DFT results

HSE06-D3(BJ)//r2SCAN+rVV10 run on a-SiO2 with an OH site density of 4.1 sites/nm², reaction O-H* + Hf(OtBu)4 → O-Hf(OtBu)3* + tBuOH (Hf(OtBu)4 = tetrakis(tert-butoxo)hafnium) at a full inhibitor layer of (dimethylamino)trimethylsilane (bound by SiMe3(NMe2) + H* → SiC3H9* + C2H7N; 2.8 per nm²), less one molecule per cell,, 1.45 nm² cell (remark: not checked against measurements; one patch of a glass that a learned potential made; the slab has a lower form) finished: energy of the transition state with respect to the separated reactants = -0.22 eV, barrier height measured from the adsorbed state = 0.79 eV, ΔEr for forming the adsorbed products from the non-interacting reactants = -0.95 eV, ΔEr for non-interacting reactants going to non-interacting products = -0.43 eV
rev-vdW-DF2//r2SCAN+rVV10 run on bare (0001) face of ruthenium, reaction HfCpCl3 → Hf(C5H5)Cl2* + Cl* (HfCpCl3 = trichloro(cyclopentadienyl)hafnium) at a full inhibitor layer of aniline (bound by aniline → C6H6N* + ½ H2; 1.9 per nm²), less one molecule per cell,, 1.57 nm² cell (remark: not checked against measurements; an unconfirmed saddle) finished: energy of the transition state with respect to the separated reactants = -2.24 eV, inhibitor-induced shift in transition-state energy (inhibited minus uninhibited surface, each at its best site) = 0.15 eV